Calculated properties

Calculations on an O atom (bonded to 2 Ga; to 3 Ga without the defect; 3.54 Å from the defect) at an O vacancy holding one H (charge -1; as H on metal; the missing O was bonded to 3 Ga; nearest metals Ga at 1.8 Å, Ga at 1.8 Å, Ga at 2.6 Å, Ga at 3.4 Å and Ga at 3.5 Å) in amorphous In-Ga oxide (In:Ga = 1:5) with r²SCAN (remark: not checked against measurements; a learned potential made the glass; metals trap two of the electrons, and in HSE06 such forms are almost never as stable as charge +1; includes a lasting rearrangement of the glass; without the cell's charged background, about 0.2 eV higher per unit of positive charge; with the core hole its sign may differ) yield an initial-state O 1s binding-energy shift (relative to its element's mean in the defect-free film) of -0.73 eV and an initial-state O 1s binding-energy shift (relative to the same atom without the defect) of -0.62 eV.
Calculations on an O atom (of a hydroxyl; neighbours Ga at 1.87 Å (which has 4 O), In at 2.25 Å (6 O); H at 0.971 Å; 0.97 Å from the defect) at interstitial H (charge +1; as a hydroxyl; nearest metals Ga at 2.3 Å, In at 2.8 Å, Ga at 3.0 Å, Zn at 3.1 Å and Ga at 3.2 Å) in amorphous 1:4:1 indium-gallium-zinc oxide with r²SCAN (remark: not checked against measurements; a learned potential made the glass; includes a lasting rearrangement of the glass; without the cell's charged background, about 0.2 eV higher per unit of positive charge; with the core hole its sign may differ) yield an initial-state O 1s binding-energy shift (relative to its element's mean in the defect-free film) of 0.70 eV and an initial-state O 1s binding-energy shift (relative to the same atom without the defect) of 1.47 eV.